Calculated properties

compound	space group	case	theory	remark	result
interstitial Ag near the interface of amorphous HfO2 on amorphous InGaZn4O7	-	3.7 Å into the amorphous InGaZn4O7 from interface 2, bonded to 4 O at charge +5, bonded to 3 O + 3 Zn at charge +1, Fermi level at the VBM of amorphous InGaZn4O7, against fcc Ag	HISS	one site in one model; includes a wider rearrangement of the stack; the defect moves or rebonds away from this site; its depth differs with its charge; a hybrid's energy for a metal is a doubtful reference; not checked against measurements	defect formation energy E_f for q = +4 -5.87 eV; defect formation energy E_f for q = +3 -4.77 eV; defect formation energy E_f for q = +2 -2.69 eV
reactant complex (RC) for the ligand-exchange reaction HfH3(CH3O) + BH3 → HfH4 + BH2OCH3 in the gas phase	-	singlet state	ωB97X-D3(BJ)	-	distance between the Hf and O atoms whose bond is broken in the reaction 1.89 angstrom; Mayer bond order of the reaction's scissile Hf–O bond 1.16; distance between the B and H atoms whose bond is broken in the reaction 1.26 angstrom; Mayer bond order of the reaction's scissile B–H bond 0.68; r_Hf–H (bond formed during the reaction) 2.11 angstrom; Mayer bond order (MBO) of the Hf–H bond created during the reaction 0.29
Al(OH)2(H2O)-NH2 + H2O2 reaction in water (Al–N bond oxidation, cluster model of AlN)	-	3 extra explicit H2O, [etchant] = 1 M, multistep oxidation pathway	ωB97M-V/SMD//B3LYP-D4	this method missed its lab check; probably too high, as this functional overestimates saddles with a long O-O bond; the metal has fewer neighbors than in many solids, so may react far more easily than its film; the metal may hold too few waters; ωB97M-V's barriers on metals are below measured ones	gas-phase electronic term ΔE‡_gas of the Gibbs energy of activation at 25 °C -23.7 kJ/mol; continuum solvation contribution to the Gibbs energy of activation at 25 °C 121.2 kJ/mol; ΔZPE term of the free-energy barrier ΔG‡ at 25 °C 0.9 kJ/mol; thermal enthalpy term ΔH‡_therm of the Gibbs energy of activation at 25 °C -1.7 kJ/mol; −TΔS‡ at 25 °C 53.9 kJ/mol
aqueous reaction Si(OH)F2-NHSiH3 + H2F3⁻ (Si–N scission, SiN_x cluster model)	-	microsolvated by 3 extra waters, 1 mol/L etchant, associative route	r2SCAN-D4/SMD//B3LYP-D4	this method missed its lab check; ωB97M-V's Si-N barriers are far below those from measured etch rates	Gibbs free energy of activation ΔG‡ at 25 °C for the greatest climb from the reactants or any previously reached minimum 17.7 kJ/mol; log10 k (Eyring, per bond, k in s⁻¹, 25 °C, 1 M etchant) 9.7
ordered Mg0.75Cd0.25Te	P-43m, no. 215	Si interstitial defect, ordered phase of the alloy	r2SCAN+rVV10 with HSE06 band edges	a lower state may be missing	ZPL energy for hole capture by the 0 charge state 1.49 eV; Franck–Condon relaxation energy on hole trapping by the 0 charge state 0.44 eV; average phonon energy for hole capture in charge state 0 23 meV; classical barrier ΔEb for non-radiative hole capture in the 0 charge state 0.63 eV; PL FWHM (300 K, hole capture, initial charge 0) 0.37 eV
a regular Si-N bond near the interface of nitrided SiO2 on the polar faces of 4H-SiC	-	0.3 Å into the amorphous SiO2 from interface 1, the Si face, (0001), of 4H-SiC against nitrided SiO2, total charge 0, reaction: Si-N + HF → Si-F + H-N	DFT (r2SCAN)	one path at one site in one model; an end point may not be fully relaxed; not checked against measurements	final-state energy relative to the isolated neutral site and gas-phase HF 0.86 eV
amorphous In-Zn oxide (In:Zn = 5:1)	-	O atom (bonded to 3 In and 1 Zn; 3.72 Å from the defect) at an O vacancy holding one H (charge +1; as H on metal; the missing O was bonded to 2 In and 1 Zn; nearest metals Zn at 1.9 Å, In at 2.2 Å, In at 2.5 Å, Zn at 3.2 Å and In at 3.2 Å)	HSE06 on r2SCAN geometries	such values missed their lab check; a learned potential made the glass; the sign means little, as η is near 1	¹⁷O quadrupole coupling C_Q (eQV_zz/h) -3.62 MHz
reaction Al(CH3CH(CH2)CH3)(CH3)* → Al(CH3CH(CH2)CH3)* + CH3* on Al-terminated D023-ZrAl3(110)	-	-	RPBE//rev-vdW-DF2	this method puts whole depositions too far uphill	reaction energy E_rxn, non-interacting separate adsorbates -0.22 eV
splitting of the silicon–hydrogen bond of SiH(GeH3)2–H (a cluster mimicking SiGe) by the NH2O⁻ anion in water	-	associative alternative to the lowest reaction path identified, at 1 M etchant with 3 more explicit waters	ωB97M-V/C-PCM//B3LYP-D4	this method missed its lab check; rough, as a constrained structure stands in for a saddle	Gibbs free energy of activation ΔG‡ at 25 °C for the greatest climb from the reactants or any previously reached minimum 70.8 kJ/mol
4H-SiC	P63mc	Mn on C's site, 4H polytype, quasi-cubic (k) C site, charge +1, 2 unpaired electrons, Mn relaxed off the site, like an interstitial beside a vacancy, no free-carrier scattering, 1e20 defects/cm³	HSE06 (partly with r2SCAN force constants) + T-matrix and Boltzmann transport	the same calculation in r2SCAN missed its lab check on dopants that give free carriers; the defect's scattering is probably a little low; leaves out scattering by the defect's spin or reorientation; from a small supercell, whose images affect the defect strongly	mode-averaged phonon-defect scattering rate at 2 THz with only the interatomic force constants (IFCs) perturbed 0.44 ns⁻¹; mode-averaged phonon-defect scattering rate at 3 THz with only the interatomic force constants (IFCs) perturbed 2.6 ns⁻¹; mode-averaged phonon-defect scattering rate at 4 THz with only the interatomic force constants (IFCs) perturbed 11 ns⁻¹; mode-averaged phonon-defect scattering rate at 6 THz with only the interatomic force constants (IFCs) perturbed 160 ns⁻¹; mode-averaged phonon-defect scattering rate at 8 THz with only the interatomic force constants (IFCs) perturbed 210 ns⁻¹; mode-averaged phonon-defect scattering rate at 12 THz with only the interatomic force constants (IFCs) perturbed 150 ns⁻¹
RhF6 adsorbed on H-precovered Rh(111) with 9.9 H atoms per nm²	-	1.01 nm² surface supercell	optB88-vdW//rev-vdW-DF2	the same calculation in rev-vdW-DF2 missed its lab check on clean surfaces	adsorption energy (negative values indicate binding) -4.16 eV; weakening of adsorption relative to the clean surface (positive if weaker) 0.14 eV
Nb in place of one W atom 3.1 Å below the W(100) surface	-	-	BEEF-vdW on rescaled rev-vdW-DF2 geometries	the same calculation in rev-vdW-DF2 missed its lab check on pure metals	formation energy of substitutional Nb on the W site (referenced to the elemental solids) -0.31 eV; energy of segregation from the corresponding site 4.6 Å deep to this site (negative if favorable) -0.13 eV
gas-phase dissociative ionization e⁻ + YCl3(NCMe) → YCl2(NCMe)⁺ + Cl + 2 e⁻	-	NCMe: acetonitrile	CCSD(T)//ωB97X-D3(BJ)	not checked against measurements	0 K thermochemical threshold energy 10.93 eV
loss of the hfac ligand from gas-phase CuF(hfac) to give CuF	-	hfac: hexafluoroacetylacetonato	PBE0-D3(BJ)//ωB97X-D3(BJ)	not checked against measurements	bond dissociation energy at 0 K 3.40 eV
(100) surface of Si0.5Ge0.5 in the 2×1 reconstruction with one F at each end of every dimer	-	etch step (*Ge)2(*GeF)SiF + F2(g) → (*Ge)(*GeF)SiF2 + *GeF (F2 breaking the Si-Ge back bond), Si site with initial bond lengths Si-F 1.59 Å and Si-Ge 2.38, 2.38, 2.46 Å, breaking the 2.38 Å bond, 1.22 nm² cell	HSE06-D3(BJ)//r2SCAN+rVV10	its k-points omit Γ, so the gap may be too wide; one random arrangement of the alloy	theoretical electronic gap of the starting thin slab model, counting surface states 1.83 eV; highest occupied level of the slab relative to the vacuum level before reaction -7.37 eV; vacuum-aligned LUMO level of the starting slab -5.54 eV; theoretical HOMO–LUMO gap of the thin slab after the step (including surface states, any gaseous product removed) 1.99 eV; highest occupied orbital energy ε_HOMO of the slab relative to E_vac (post-step, any volatile product removed) -7.51 eV; E_LUMO − E_vac of the slab (after the step, any gaseous product desorbed) -5.51 eV
molecule of O2 occupying an interstice in an amorphous oxide of Ga and Zn in the atomic ratio 1:2	-	average over sites adjacent to voids	HISS	a learned potential made the glass; not checked against measurements, and a related check on crystals missed	effective correlation energy U 0.05 eV
gas-phase reaction PtF6 + H2O2 → Pt(OOH)F5 + HF	-	-	ωB97X-D3(BJ)	-	length of the newly formed H–F bond in the second product 0.93 angstrom; Mayer's bond order for the new hydrogen-fluorine bond in the second-listed product 0.97
amorphous oxide of In and Zn in the atomic ratio 1:1	-	Zn atom (neighbours O at 1.97, 1.98, 2.02 and 2.10 Å; nearest metal Zn at 2.95 Å; 2.08 Å from the defect) at an O vacancy (charge +2; the missing O was bonded to 2 In and 2 Zn; nearest metals Zn at 2.1 Å, In at 2.3 Å, Zn at 2.5 Å, In at 3.0 Å and In at 3.6 Å)	HSE06 ΔSCF on r2SCAN geometries	not checked against measurements; a learned potential made the glass; includes a lasting rearrangement of the glass; without the cell's charged background, about 0.2 eV higher per unit of positive charge	Zn 2p chemical shift in binding energy, referenced to the average of all Zn sites in the defect-free film 0.52 eV
a-SiC:H with 42 at.% H (modeled as Si40C44H60)	-	reaction Si-H + HBr → Si-Br + H2 of one molecule with one Si-H bond, at one 1.48 Å bond picked as typical, with the attacked Si bonded to 1 H, 1 C and 2 Si, and the leaving H to 1 Si, before the molecule comes	r2SCAN+rVV10	the glass is a bond-switching model	Bader effective charge of the Si being attacked 1.09 e; QTAIM charge of the leaving H atom -0.66 e
reaction AlI3* → AlI2* + I* on Al-terminated θ-CuAl2(001) precovered with 3.8 (Cp) per nm²	-	1.83 nm² surface supercell	harmonic transition-state theory on rev-vdW-DF2	this method missed its lab check on clean surfaces' barriers; the search may have missed a lower arrangement of the layer; no saddle, and the path may rise further; may be too fast, as any rise to the separated fragments isn't counted	log10(sr) at 300 °C, with sr the reactive sticking coefficient without blocking by the layer -8.5
dissociation of adsorbed CHOH into adsorbed COH and H on Mo/Si-terminated tetragonal MoSi2(110)	-	-	r2SCAN+rVV10//rev-vdW-DF2	the same calculation in rev-vdW-DF2 missed its lab check	activation energy from the adsorbed reactant 0.38 eV
bulk CuCl2	C2/m	etch reaction CuCl2(s) + Hacnac(g) → CuCl(acnac)(g) + HCl(g) (acnac = 4-iminopent-2-en-2-olate)	r2SCAN+rVV10	-	overall energy of reaction per atom etched 1.44 eV
underdense amorphous InGaZnO4 of density 4.75 g/cm³	-	O atom (neighbours Zn at 1.90 Å (which has 2 O), Zn at 1.99 Å (4 O), In at 2.21 Å (6 O); 2.29 Å from the defect) at an O vacancy holding one H (charge 0; as H on metal; the missing O was bonded to 1 In and 3 Zn; nearest metals Zn at 1.8 Å, Zn at 1.9 Å, In at 2.1 Å, Zn at 2.3 Å and Zn at 3.4 Å)	LAK on r2SCAN geometries	a learned potential made the glass; this form is never the stable one in HSE06	local s spin magnetization inside the PAW sphere 0.006 electrons; atomic p spin population (PAW sphere) 0.070 electrons
polar orthorhombic (Pca21) ZrO2 with Sr on 3.12% of the cation sites, compensating vacancies on 1.56% of the O sites and uncompensated vacancies on 3.12% of the O sites	-	stress-free, one quasi-random Zr31SrO61 cell, uniform polarization reversal with the polar and spacer layers swapping roles	HSE06 on r2SCAN+rVV10 geometries	-	theoretical band gap Eg (at the transition state) 1.90 eV